Simulation summary

r2SCAN+D3(BJ) predicts that NiSe2 (P-3m1) (+1.2% biaxial strain in the (0001) plane) has an out-of-plane strain ε_⊥ for the (0001) orientation of -1.458 %. HSEsol gives MgYPd4 (F-43m) a minimum optical phonon frequency ω_min at the Γ point (imaginary modes negative) of -41.21 cm^-1. HISS gives Ca4MgTe4S (Immm) a highest phonon frequency at q = 0 for the cell used in the calculation of 274.4 cm^-1. PBEsol gives Ni4AlAs3 (P-6m2) an electronic DOS in a window of about ±0.2 eV centered on the Fermi energy of 0.556 states/eV per atom. rVV10 predicts that SeAsPO6F2 (P3) has a ΔE_f of -1.5 eV per atom. SevenNet-l3i5 (machine-learned potential) predicts that NbCoNiAl (F-43m) (+2% uniaxial strain along [111]) has a cell volume per atom of 13 A^3/atom. HSE06 predicts that GaAlAsSb (P3m1) (at 6 GPa) has a calculated band gap of 1.1 eV. HISS predicts that OsTlOCl4 (C2/m) (+3% biaxial strain in the (100) plane) has a calculated band gap of 0.0 eV.